First-principles data

- bare (100) surface of MgO, ordered monolayer of the amine C12H27N (R-NH2 → RNH2*, R = dodecyl), surface density 3.79 molecules per nm², 1 in each cell: optB88-vdW on rev-vdW-DF2 geometries (remark: not checked against measurements) monolayer formation energy per molecule from the uncoated substrate and the vapor (negative values favorable) -2.04 eV
- 4H-carborundum in No. 186, Ti(Si)-v(Si), h and k Si sites, moment 2 μB for q = 0 and 3 μB for q = -1, metastable structure for q = 0: DD-r2SCAN (remark: the same atoms are lower as another defect; may be a broken-symmetry spin state; the spin is unsure; the pair isn't bound at some charges; such values missed their lab check) PL FWHM (0 K, electron capture, initial charge 0) 0.33 eV, photoluminescence linewidth at 0 K for recombination of a valence-band hole with the defect in charge state -1 0.35 eV
- substitutional Al on the Si site near the interface of SiO2 on the polar faces of Al0.25Ga0.75N, depth 5.7 Å in a-SiO2 from interface 2 with the N face (000-1) of Al0.25Ga0.75N, site with 4 O neighbours: TASK (remark: one site in one model; one charge is only metastable; includes a wider rearrangement of the stack; involves a charge at which the stack's own anions bond to each other; not converged with the cell's size; the same calculation in HSE06 missed its lab check) ε(+2/0) − E_VBM, Al0.25Ga0.75N -0.29 eV
- Al-site Co at the [001] symmetric tilt Σ5 (310) boundary in the L1₂ intermetallic Al3Sc, 1 solute atom per 1.06 nm²: r²SCAN (remark: not checked against measurements) solute binding energy at the most stable site relative to a substitutional site in bulk Al3Sc, negative if bound -1.34 eV
- α-aluminium oxide in No. 167, Y(Al)-Y(Al), charge +1, spin 1/2, about C1 symmetry, nucleus: O with 2 Al at 1.87 to 1.95 Å and 2 Y at 2.13 to 2.24 Å, 2.23 Å from the atom with the most spin: DD-PBE0 on HSE06 geometries Fermi contact hyperfine coupling a_iso of ¹⁷O -64.1 MHz, ¹⁷O anisotropic HFCC A_aniso (A∥ = A_iso + 2A_aniso) -47.0 MHz, oxygen-17 quadrupole coupling constant (QCC) -4.57 MHz, net spin within the atom's Voronoi cell 0.276 electrons
- solid In(C5H10NOS)3 (C5H10NOS has SMILES CCN(CC)C(=O)[S-]), crystal of discrete molecules packed in P-1, 2 f.u. in the primitive cell: r2SCAN+rVV10//rev-vdW-DF2 (remark: the same calculation in rev-vdW-DF2 missed its lab check on differences between like compounds; melting and decomposition are ignored; a very soft mode may overstate the entropy and pressure) vapour pressure at 175 °C expressed as log₁₀(p/Pa) -0.4
- 2H-aluminium nitride, Ge(Al)-Li(Al), charge +1, spin 1, about C1 symmetry, nucleus: Al with 4 N at 1.86 to 1.89 Å, 1.89 Å from the atom with the most spin: HSE (remark: the ground state is unsure; the isotropic part lacks core polarization) aluminum-27 A-tensor principal value closest to zero -12.7 MHz, ²⁷Al principal hyperfine constant A_ii (middle in magnitude) -14.1 MHz, principal ²⁷Al hyperfine coupling of largest magnitude -14.5 MHz
- HF(aq) cleavage of Si-O in Si(CH2OH)(OH)2-OSiH3, a model cluster for a low-k film or a monolayer of silane, 1 M etchant, 3 more waters treated explicitly, associative channel: LC-ωPBE-D3(BJ)/SMD//B3LYP-D4 (remark: this method missed its lab check) free energy of activation ΔG_act (25 °C, max. rise from reactants or any prior minimum) 54.2 kJ mol⁻¹, log₁₀(k_TST/s⁻¹) per bond (25 °C, [etchant] = 1 M) 3.3
- the reaction Ti(CH3)Cl3* → TiCl3* + CH3* on Al-terminated γ-TiAl(110) precovered with 6.6 C2H5 per nm², 1.37 nm² cell: harmonic transition-state theory on rev-vdW-DF2 (remark: this method missed its lab check on clean surfaces' barriers; the barrier may be far too high, as the path may not begin at the reactant's lowest pose; the surface itself rearranges; the layer rearranges into a higher form than its reference, and a lower one may exist; may include a further rebuilding of the surface; may be too fast, as any rise to the separated fragments isn't counted) log₁₀ of the reaction probability per gas-surface collision at 300 °C, without blocking by the layer -29.6
- NH2/NH-terminated β-Si3N4(10-10) (4.5 NH2 nm⁻², 4.5 NH nm⁻²), band of the Si-N stretch of NH2 bonded to Si (3 modes per cell), A_cell = 1.3 nm²: r2SCAN+rVV10 average interatomic distance in the bonds that stretch 1.729 Å, Cartesian interatomic force constant along the bond 19.8 eV/Å², relative contribution of the named vibration to the band 67 %
- Sn(C6H4O2)2²⁻ (aq), seesaw, singlet, ligand bound by 4 phenolic O; ligand, in any protonation state: catecholate: B3LYP-D4/C-PCM with 12 explicit outer waters mean Sn–O bond length to the ligand's phenol group 2.259 Å, number of H-bonds donated to outer-shell waters 0.00, hydrogen-bond number N_HB (donor: outer waters, acceptor: solute) 7
- tetragonal silicon(IV) oxide in No. 92, α-cristobalite type, uniaxial-stress tension in the [110] direction, remaining stresses relaxed: r²SCAN (remark: the structure may change to another form before the highest stress; past the first instability in r2SCAN) volumetric strain at a tensile strain of 22.5% 21.9 %, volumetric strain at a tensile strain of 25% 22.3 %, volumetric strain at a tensile strain of 27.5% 22.9 %, volumetric strain at a tensile strain of 30% 23.4 %, volumetric strain at a tensile strain of 32.5% 24.1 %, volumetric strain at a tensile strain of 35% 24.9 %